Crystal; Symmetry; Theory; Formation energy [eV per atom]; experimental value
NiAl2O4; Imma; r²SCAN+U; -2.73; NiAl2O4 (cubic, Fd-3m): formation enthalpy -1939 kJ/mol (298 K)